Ba2LuWO6 in P4/mmm, -2% uniaxial strain along [100]; DFT (PBEsol); calculated band gap 0.00 eV
cubic LiHfIrSn in F4̄3m, cubic; HSE06 hybrid DFT; calculated band gap 2.36 eV